Compound	Symmetry	Functional	Remark	E_form [eV per atom]	experiment
Mn2CoSi	F-43m	PBEsol	doubtful: a reported test of magnetic order or of stability may not show what is said of it	-0.43	-
C10H34N4Na2O22P4	P-1	r2SCAN+D3(BJ)	-	-1.00	-
Hf4PbSe8Te2	P3m1	LDA	doubtful: it includes the strain energy of another functional's geometry	-0.97	-
Ru6BSi2	P-62m	PET-OMat-S (machine-learned potential)	-	-0.24	-
NdCuCoP2	I-4m2	PET-OMat-S (machine-learned potential)	-	-0.80	-
Cu3NS4	I-42m	PET-OMat-S (machine-learned potential)	-	0.20	-
Hf3Pd	Pm-3n	HSE06	doubtful: it includes the strain energy of another functional's geometry	-0.27	-
Ge5S2SeTe2	I4mm	PBEsol	-	-0.14	-
LaY2Zn6Al6	Fmmm	r²SCAN	-	-0.48	-
LuCu6N8	Fm-3m	SevenNet-l3i5 (machine-learned potential)	-	0.73	-
SrP	C2/m	MS-PBEl	doubtful: it includes the strain energy of another functional's geometry	-0.90	-
HfVMo2N2	Amm2	PBEsol	-	-0.77	-
Ti3Co2RuSi3	Amm2	BLYP	-	-0.64	-
In2Ga3P2Sb3	R3m	LDA	doubtful: it includes the strain energy of another functional's geometry	-0.11	-
NbSnS2Se2	C2/m	rVV10	-	-0.65	-
NbVB2	P-1	AM05	doubtful: it includes the strain energy of another functional's geometry	-0.87	-
Zr2N2Te	Immm	SOGGA11	-	-1.45	-
SnMo2Se4Te2	Cm	r²SCAN	doubtful: it includes the strain energy of another functional's geometry	-0.32	-
Zr3TiBi4	P3m1	SevenNet-l3i5 (machine-learned potential)	-	-0.26	-
Ta6GaSi	P-6m2	AM05	doubtful: it includes the strain energy of another functional's geometry	-0.07	-
In5SbSe9	P31m	optB88-vdW	doubtful: it includes the strain energy of another functional's geometry	-0.46	-
Ag2SbF8	C2/m	r2SCAN+D3(BJ)	-	-1.95	-
TaGe2 (tantalum digermanide)	Fddd	PBEsol	-	-0.10	-
MgCu2TiTe4	I-4	LDA	-	-0.24	-
MoSSe	Pm	SevenNet-0 (machine-learned potential)	doubtful: it includes the strain energy of another functional's geometry	-0.70	-
BaCrMoO6	Cm	PBEsol	-	-2.21	-
BaLuTe2H	P4/mmm	PET-MAD-S 1.6 (machine-learned potential)	-	-1.48	-
NaWF6	Fm-3m	BLYP	doubtful: it includes the strain energy of another functional's geometry	-2.94	NaWF6 (phase not stated): formation enthalpy -2.864 eV/atom (single crystal)
PbAgAsS4	I-4	WC	doubtful: it includes the strain energy of another functional's geometry	-0.09	-
Ti2InN	R-3m	N12	-	-1.05	-
Pb2HgSTe2	I4/mmm	revTPSS	doubtful: it includes the strain energy of another functional's geometry	-0.23	-
CuHfN2	I4_1/amd	PET-MAD-S 1.6 (machine-learned potential)	-	-0.89	-